Calculated properties

reduced-density amorphous InGaZnO$_{4}$ (ρ = 5.53 g cm⁻³), In atom (bonded to 6 O at 2.11 to 2.62 Å), quenched sample no. 7, free of defects by HSE06 on r2SCAN geometries (remark: such values missed their lab check, which had only other elements; a learned potential made the glass) -> quadrupole coupling C_Q of ¹¹⁵In -90 MHz